r2SCAN+rVV10 gives the (010) surface of Cs6AlSb3 (space group P21/m) (12.9 Å film) a valence band maximum below the vacuum level of 2.31 eV.